Calculated properties

formula, theory, Ru–I internuclear separation for the new bond in the first-listed product [angstrom], Ru–I Mayer bond order in the first product (new bond), q_Hirshfeld(Ru) in product 1 [e], length of the newly formed H–F bond in the second product [angstrom], Mayer bond order (MBO) of the newly formed H–F bond in the second product
gas-phase proton-transfer reaction RuOF3I + HI → RuOF2I2 + HF, ωB97X-D3(BJ), 2.55, 1.11, 0.70, 0.93, 0.97